Calculated properties

With r²SCAN, we obtain for a Zn atom (bonded to 4 O; 3.42 Å from the defect) at an O vacancy holding one H (charge -1; as H on metal; the missing O was bonded to 4 In; nearest metals In at 2.0 Å, In at 2.0 Å, In at 2.5 Å, In at 2.5 Å and Zn at 3.4 Å) in amorphous indium gallium zinc oxide with an atomic ratio of In:Ga:Zn = 10:1:1 (remark: such values missed their lab check; a learned potential made the glass; it may ionize in a larger cell; metals trap two of the electrons, and in HSE06 such forms are almost never as stable as charge +1; the sign means little, as η is near 1) a C_Q(⁶⁷Zn) of 14.2 MHz and a quadrupole asymmetry parameter η of 0.91.
Calculations on a shorted thin-film capacitor of wurtzite-structured Al0.67Sc0.33N(0001) with Ti-terminated TiN(111) as top and bottom electrodes (8 cation planes thick, ordered alloy with zigzag chains of the rarer cation, rock-salt TiN strained to fit the film, abrupt single-domain model, polarized from bottom to top, with one N vacancy in the layer of cation plane 3 from the bottom, one per 55 Å², neutral cell) with PBEsol with a finer k-mesh on r²SCAN+rVV10 geometries (remark: not checked against measurements; the electrode is strained by up to 5.6%) yield a vacancy creation energy referred to N2 at 0 K, with no correction of 4.40 eV.
Calculations on Cr in an interstitial position (Cr(i)) in rhombohedral YOF with r²SCAN with HSE06 band edges (remark: a lower state may be missing; less sure for a partly filled d or f shell; an unsure finite-size correction; the host's gap may be too narrow) yield a (3+/2+) level relative to the valence band maximum of 2.74 eV and a (3+/2+) level's depth below the conduction band minimum of 3.90 eV.
With r²SCAN, we obtain for Pt migration by the vacancy mechanism in ScAl [Pm-3m] (on Al's site, paired with a vacancy of Al) (remark: not checked against measurements) a vacancy–solute binding energy, positive for attraction of 0.39 eV.
With LAK on r²SCAN geometries, we obtain for crystalline GaAlAs2 (P-4m2) with 6.8×10²⁰ cm⁻³ of Mg impurities at 6.25% Ga-site occupancy (ordered alloy, periodic array of neutral dopants, at the undoped r2SCAN lattice, no spin-orbit coupling) (remark: not checked against measurements) a band velocity at the Fermi surface normalized to the undoped band's (corrected for the dopant array's band folding) of 0.95, a retained spectral weight (unfolded band, Fermi surface) of 94 %, a Mg contribution to the band at the Fermi level of 0.7 % and a wavefunction weight of the undoped band on the replaced atom at k_F of 0.9 %.
Calculations on the gas-phase dissociative ionization e⁻ + GeMe3(NMe2) → GeMe2(NMe2) + CH3⁺ + 2 e⁻ with CCSD(T)//ωB97X-D3(BJ) (remark: not checked against measurements) yield a 0 K thermochemical limit for the reaction of 13.14 eV.
Calculations on Cu incorporated on the Si sublattice (CuSi) in 3C-SiC [F-43m] (3C polytype, charge 0, spin 3/2, about Td symmetry, nucleus: Cu with 4 C at 2.01 Å, part of the defect and with the most spin) with PBEsol on HSE06 geometries yield a spin-up minus spin-down electron count in the atom's Voronoi cell of 0.631 electrons.
With ωB97M-V/SMD//B3LYP-D4 with no outer waters, we obtain for the aqueous conversion of [Sn(CH2N5)(CH3N5)(OH)] (distorted trigonal pyramidal, singlet, ligand bound by 2 ring N, protonated at ring N) to [Sn(CH2N5)2(H2O)2] (seesaw, singlet, ligand bound by 2 ring N) (balanced by liquid water; ligand, in any protonation state: 5-aminotetrazolate) (remark: not checked against measurements) a ΔG°(25 °C) of 21.0 kJ/mol.
With HSE06 on r²SCAN geometries, we obtain for an In atom (bonded to 6 O at 2.07 to 2.48 Å) in amorphous In-Ga-Zn oxide (In:Ga:Zn = 2:1:3) (defect-free, quenched sample 5) (remark: such values missed their lab check, which had only other elements; a learned potential made the glass) a C_Q(¹¹⁵In) of 193 MHz.
With r²SCAN, we obtain for BAs [F-43m] (in shear on (001) along [100], other stresses relaxed) a shear-induced dilatation at 1.4% shear strain of 0.0 %, a shear-induced dilatation at 3.5% shear strain of 0.1 %, a shear-induced dilatation at 7% shear strain of 0.3 %, a shear-induced dilatation at 10.5% shear strain of 0.6 %, a shear-induced dilatation at 14% shear strain of 1.2 % and a shear-induced dilatation at 17.5% shear strain of 1.6 %.
Calculations on an O atom (bonded to 4 In; 3.12 Å from the defect) at interstitial H (charge +1; as a hydroxyl; nearest metals In at 2.5 Å, In at 2.6 Å, In at 2.7 Å, In at 2.8 Å and In at 3.0 Å) in a-In2O3 with r²SCAN (remark: not checked against measurements; a learned potential made the glass; without the cell's charged background, about 0.2 eV higher per unit of positive charge; with the core hole its sign may differ) yield an initial-state O 1s binding energy relative to the average for oxygen in the defect-free film of 0.14 eV and an initial-state chemical shift of the O 1s XPS binding energy from the same atom's defect-free value of 0.06 eV.
Calculations on the ligand transfer F* + Ga(CH3)3 → CH3* + GaF(CH3)2, which hands CH3 to a top In atom (originally bonded to 6 F) on (01-12)-oriented InF3 surface (1.17 nm² cell) with r²SCAN+rVV10 yield a change in zero-point energy from the separated reactants to the separated products of -0.01 eV.
With r²SCAN with HSE06 band edges, we obtain for Er incorporated on the Zr sublattice (ErZr) in ZrO2 [P42/nmc] (in the growth that favours it most, with chemical potentials relative to the elements of -8.15 eV for Er and -8.96 eV for Zr) (remark: the guest's 4f shell is frozen; not checked against measurements) a defect formation energy of the +1 charge state for E_F at the valence band edge of -0.01 eV.
Calculations on Co incorporated on the Si sublattice (CoSi) in Si2N2O [Cmc21] (charge -2, spin 3/2, about C1 symmetry, nucleus: Si with 1 O at 1.64 Å and 3 N at 1.65 to 1.75 Å, 3.16 Å from the atom with the most spin) with r²SCAN on HSE06 geometries (remark: the isotropic part lacks core polarization) yield a ²⁹Si isotropic hyperfine coupling constant of -0.82 MHz and an anisotropic ²⁹Si hyperfine constant b (A∥ = a + 2b) of -0.35 MHz.
With DD-r²SCAN, we obtain for Cu on Ga's site next to interstitial H in zinc-blende GaAs [F-43m] (net spin 1 μB at charge 0 and 0 μB at charge -1) (remark: from an extrapolated curve; such barriers missed their lab check, and real ones can be far lower) a ΔE_b for hole capture, q = -1 (classical, from potential energy curves along the configuration coordinate) of 0.17 eV.
With LAK on r²SCAN geometries, we obtain for an H atom (neighbours Ga at 1.58 Å (which has 3 O), Zn at 1.90 Å (3 O); nearest O at 2.49 and 2.65 Å) at an O vacancy with one H 4.1 Å away (charge -1; as H on metal; the missing O was bonded to 2 Ga and 1 Zn; the metals nearest to the vacant site are Zn at 1.3 Å, Ga at 1.4 Å, Ga at 2.5 Å, Ga at 3.3 Å and Ga at 3.7 Å) in amorphous gallium-zinc oxide (2:1 Ga:Zn) (remark: such values missed their lab check, which had only other elements; a learned potential made the glass; metals trap two of the electrons; includes a lasting rearrangement of the glass) an electric quadrupole coupling constant C_Q of the ²H nucleus of 0.074 MHz and a quadrupole asymmetry parameter η of 0.23.